r2SCAN+rVV10 gives the coincidence interface of Al3Sc(111) with Ta-terminated WC-type TaN(0001) (1:4 heterointerface supercell, azimuthal angle 0°, misfit strain of -1.6% and -1.6% accommodated in TaN) (remark: not checked against measurements; an idealized interface) a work of cleaving inside the Al3Sc, leaving its interfacial layer attached of 3.08 J/m².